Calculated properties

crystal, space group, case, method, magnetic moment on the Mo atom [μ_B], defect relaxation volume [Å^3], minimum Mo-Al distance [Å], minimum Mo-Ti distance [Å]
hexagonal Ti2AlN, P63/mmc, "one extra Mo atom, kick-out configuration on an Al site", DFT-r2SCAN, 0, 13.5, 2.58, 2.78